formula, space group, case, theory, remark, result
rock-salt ZrN, -, "Cu–vacancy pair moving on the Zr sublattice, path: the lowest for long-range travel", DFT-PBEsol, not checked against measurements, "migration barrier Em 3.13 eV; pressure derivative of the migration barrier, dE_m/dP 2.1 Å3; strain derivative of the migration barrier for biaxial strain in the (001) plane (tensile positive), minimum over orientations -102 meV/%; rate of change of the diffusion barrier with equibiaxial tensile strain in the (001) plane, highest value over orientations -26 meV/%; smallest signed change in migration barrier per unit tensile strain over all orientations, uniaxial stress along [100] -51 meV/%; highest change in migration barrier per unit tensile strain over all orientations, uniaxial stress along [100] 13 meV/%"
corundum (Al2O3), -, "C–Zn complex (C_O–Zn_Al), charge 0, spin 1/2, about C1 symmetry, nucleus: O with 3 Al at 1.82 to 2.03 Å and 1 Zn at 2.11 Å, 2.55 Å from the atom with the most spin", PBEsol on HSE06 geometries, this charge is never the stable one, ¹⁷O A_iso -32.0 MHz; anisotropic ¹⁷O hyperfine coupling constant b (A∥ = a + 2b) -12.6 MHz; ¹⁷O quadrupolar coupling constant CQ 1.54 MHz; Voronoi spin population of the atom 0.080 electrons
monoclinic InGaZnO4, "P2/m, monoclinic", "substitutional Mn impurity at the Ga site (Mn_Ga), Ga and Zn ordered in rows, charge -1, spin 5/2, about Cs symmetry, nucleus: Ga with 5 O at 1.84 to 2.22 Å, 3.33 Å from the atom with the most spin, mean of 2 alike", DFT-HSE06, -, Voronoi spin population of the atom 0.005 electrons; s-projected spin magnetization within the atom's PAW sphere 0.002 electrons; site-projected net spin of p character (PAW sphere) 0.002 electrons; d contribution to the site's PAW-sphere spin magnetisation 0.001 electrons
m-HfO2, -, "Sn–Ta complex (Sn_Hf–Ta_Hf), M_tot = 0 μ_B at q = +1, M_tot = 1 μ_B at q = 0, metastable state at q = 0", DD-r2SCAN, one charge is never the lowest (negative U); such values missed their lab check, "energy released on relaxing charge state +1 from the equilibrium geometry of charge state 0 to its own 0.95 eV; Huang-Rhys parameter for charge state +1, from the relaxed geometry of charge state 0 19; effective phonon energy ħΩ in charge state +1, along the +1/0 configuration coordinate 43 meV; energy released on relaxing charge state 0 from the equilibrium geometry of charge state +1 to its own 0.91 eV; Huang-Rhys parameter for charge state 0, from the relaxed geometry of charge state +1 18; effective phonon energy ħΩ in charge state 0, along the +1/0 configuration coordinate 42 meV"
Zn_2 on the Ru(0001) surface with θ_H = 1 ML in fcc hollows, -, "lowest-energy structure found, unreacted with the surface", RPBE, the same calculation in r2SCAN+rVV10 missed its lab check, formation energy per metal atom (reference: bulk metal) 0.55 eV; energy released per atom on forming the adsorbed cluster from free gas-phase atoms (positive if exothermic) 0.19 eV
"EtOH adsorbed on Cu(100), with half a layer of Cl in fourfold hollows (c(2×2))", -, "coverage 0.99 per nm², intact", rev-vdW-DF2, not checked against measurements, binding energy to the surface (negative if bound) -0.25 eV
the gas-phase dissociative electron attachment e⁻ + IrCp(vtms) → IrCp⁻ + SiMe3(vinyl), -, vtms: vinyltrimethylsilane, r2SCAN-D4//ωB97X-D3(BJ), not checked against measurements, reaction threshold energy from thermochemistry at 0 K 2.26 eV
"second intermediate in the aqueous cleavage of the Zn-O bond of Zn(OH)(H2O)2-OZn(OH)(H2O)2 (a cluster model of an oxide of In, Ga, Zn or Sn, such as IGZO or ITO) by two HF", -, "3 further explicit waters, etchant at 1 mol/L, its parts already together, a path on which the metal first binds the new group; at this point: with the bond whole and a new group other than water on the metal", ωB97M-V/SMD//B3LYP-D4, -, Wiberg bond index of the Zn–O bond to the leaving group 0.16; q_IAO(leaving O) -1.08 e
outward migration of S at the Si-terminated (021) surface of C49-TiSi2, -, "axes a < c < b, 1.2 S atoms/nm², from its most stable site 2.37 to 4.73 Å deep to that up to 2.37 Å deep", RPBE + harmonic transition-state theory on rescaled rev-vdW-DF2 geometries and vibrations, "not checked against measurements; the real surface would probably be partly covered by its own adatoms; metastable, as a structure with a displaced host atom lies over 1 eV lower", base-10 logarithm of the rate constant in s⁻¹ at 200 °C 3.2; base-10 logarithm of the rate constant in s⁻¹ at 300 °C 4.9; base-10 logarithm of the rate constant in s⁻¹ at 400 °C 6.1
"SiO2 (amorphous, ordinary density, from bond switching)", -, "reaction Si-O + H2 → Si-H + H-O of one molecule with one Si-O bond, transition state for attack on a representative 1.62 Å Si–O bond, attacked Si coordinated by 4 O, leaving O by 2 Si at 127° to that bond", r2SCAN+rVV10, the glass is a bond-switching model, net charge on the attacked Si by Bader partitioning 3.20 e; net atomic charge of the leaving O from Bader analysis -1.52 e; Bader charge of the molecule-derived attacking H -0.61 e; Bader charge on the transferred H atom 0.56 e
gas-phase dissociative ionization e⁻ + Mg(NHMe)(NEtMe) → Mg(NEtMe) + NHMe⁺ (rearranged) + 2 e⁻, -, -, ωB97M-V//ωB97X-D3(BJ), not checked against measurements, reaction threshold energy from thermochemistry at 0 K 9.20 eV
AlH(CH3) adsorbed on Al/Ir-terminated IrAl(110) precovered with 3.9 Al per nm², -, 1.02 nm² cell, rev-vdW-DF2, this method missed its lab check on clean surfaces; an adsorbed state may be short-lived; a bond is so stretched that an adsorbate may be little more than its pieces; the clean surface was searched harder than the layer, change in E_ads with respect to the pristine surface (positive = less strongly bound) 1.11 eV
a-In-Zn-O (cation ratio In:Zn = 5:1), -, "In atom (bonded to 6 O; 2.72 Å from the defect) at interstitial H (charge -1; as a hydroxyl; nearest metals Zn at 2.5 Å, Zn at 2.6 Å, In at 2.7 Å, In at 2.7 Å and In at 2.8 Å)", DFT-r2SCAN, "not checked against measurements; a learned potential made the glass; it may ionize in a larger cell; metals trap two of the electrons, and in HSE06 such forms are almost never as stable as charge +1; without the cell's charged background, about 0.2 eV higher per unit of positive charge; with the core hole its sign may differ", initial-state In 1s core-level shift (CLS) from the mean In binding energy in the defect-free film -0.63 eV; initial-state In 1s core-level binding energy shift relative to the same atom in the defect-free structure 0.10 eV
"CHNH adsorbed on the Al(CH3)-precovered (5.3 nm⁻²), Al/Ni-terminated NiAl(110) surface", -, cell cross-section 0.94 nm^2, rev-vdW-DF2, -, shortest C–Ni bond length between adsorbate and surface 1.96 Å; shortest C–Al bond length between adsorbate and surface 2.30 Å; shortest N–Al bond length between adsorbate and surface 1.92 Å; shortest N–Ni bond length between adsorbate and surface 2.03 Å; length of the C–H bond in the adsorbed state 1.11 Å; length of the C–N bond in the adsorbed state 1.39 Å
amorphous In2O3, -, "O atom (neighbours In at 2.14 Å (which has 6 O), In at 2.16 Å (6 O), In at 2.16 Å (6 O), In at 2.20 Å (6 O)), undefected host, quenched structure no. 5, broadening width 1 eV, energies corrected to reproduce the experimental peak in ZnO", r2SCAN with a full core hole, such values missed their lab check; a learned potential made the glass, oxygen K-edge photoabsorption onset (defined by σ reaching 0.25 Mb) 532.16 eV; normalized first moment of the O K-edge XAS spectrum over 528–548 eV 538.10 eV; 1st peak energy in O K-XANES (of 2 peaks) 534.0 eV; hν at the 2nd of 2 O K-edge absorption maxima 539.5 eV
wurtzite GaN, -, "B–Be complex (B_Ga–Be_i), charge +2, atom: Be with 4 N at 1.64 to 1.86 Å, 1 B at 1.89 Å and 3 Ga at 2.30 to 2.46 Å, part of the defect", PBEsol ΔSCF on r2SCAN geometries, "such values missed their lab check, which had only other elements", Be 1s core-level shift with respect to Be_Ga in the -1 charge state 2.27 eV